Crystal & Symmetry & Case & Theory & Result \\
\hline
ordered Mg$_{0.5}$Zn$_{0.5}$ & P6$_3$/mmc, no. 194 & +1% biaxial strain in the (0001) plane & CHGNet 0.3.0 (machine-learned potential) & E(ε) − E(0) 0.533 meV/atom; mean in-plane stress σ$_∥$ (positive = tensile) 0.424 GPa \\
ordered W$_{0.5}$Mo$_{0.5}$Si$_2$ & P2, no. 3 & -1.5% biaxial strain in the (001) plane & PET-OMat-S (machine-learned potential) & E(ε) − E(0) 7.006 meV/atom; mean in-plane stress σ$_∥$ (positive = tensile) -5.664 GPa \\
TiVGeSi$_3$ & C2, no. 5 & -3.6% uniaxial strain along [100] & SevenNet-l3i5 (machine-learned potential) & E(ε) − E(0) 10.84 meV/atom; σ$_{uniaxial}$ (tensile > 0) -7.124 GPa \\
NaFeAs & P4/nmm, no. 129 & -2% uniaxial strain along [001] & PET-OMat-S (machine-learned potential) & E(ε) − E(0) 0.706 meV/atom; σ$_{uniaxial}$ (tensile > 0) -0.633 GPa \\